Calculated properties

Q: What does WC give for trigonal Zr5Te6 (P-3m1)?
A: The density of states within about 0.4 eV of the Fermi energy is 0.620 states/eV per atom.